Computed values

RPBE on rescaled PBEsol geometries predicts that adsorbed atomic H on the (111) surface of Co (No. 225) (fcc-site H* at the step with bonds to 2 Co(edge) and 1 Co(terrace), 1 H* per 7.3 Å of close-packed B step (triangular microfacet), unreconstructed vicinal (332), 11.3 Å terraces) has a H magnetic moment of 0.0 Bohr magnetons.